First-principles data

At the HSE06+D3(BJ) level, HfZrBr5Cl (space group Cm) shows a ΔH$_{mix}$ relative to Zr$_{2}$Br$_{5}$Cl (Amm2) and Hf$_{2}$Br$_{5}$Cl (Amm2) of -5.252 meV atom⁻¹.